Task: estimate the one-shot HSE06 on r²SCAN+rVV10 orbitals and geometries result for an unsupported 6-cation-layer (010) slab cleaved from ferroelectric o-Hf0.5Zr0.5O2 (Pca21) (1 HF adsorbed for every 27 Å² of each face, alternately stacked Hf and Zr planes, polar direction parallel to c) (remark: not checked against measurements; the bare film is only metastable; sensitive to the arrangement of H).
Answer: ionization energy shift with respect to the bare film (referenced to the bulk band edge, average of both faces) 0.42 eV